[r2SCAN+SOC] ScOI (scandium oxyiodide), freestanding sheet: electron affinity (EA) = 3.69 eV
[HSEsol] tetragonal intermetallic La6AgGa (100) (space group I4/mmm, no. 139), d_slab = 10.6 Å: DOS near E_F (about ±0.2 eV) = 0.849 states/eV per atom